| Compound | Theory | Remark | Transmission transition-state energy referenced to the adsorbed atom on the undefected layer [eV] |
|---|---|---|---|
| one F atom on free-standing 1H-MoS2 monolayer containing one O_S substitution in the upper S sublayer | HSE06-D3(BJ) on r2SCAN+rVV10 geometries | r2SCAN+rVV10 missed the one such barrier measured; partly strain, at r2SCAN+rVV10's lattice constant | 3.28 |
| atomic carbon (one atom) on freestanding 1L 1H-WS2 with one vacancy in the top S sublayer | HSE06-D3(BJ) on r2SCAN+rVV10 geometries | r2SCAN+rVV10 missed the one such barrier measured; bonds of the sheet break open; partly strain, at r2SCAN+rVV10's lattice constant | -0.16 |
| one Br atom on substrate-free graphene with a hexagonal six-vacancy cluster and O_C substitutions at its 6 rim sites | HSE06-D3(BJ) on r2SCAN+rVV10 geometries | r2SCAN+rVV10 missed the one such barrier measured; partly strain, at r2SCAN+rVV10's lattice constant | 1.03 |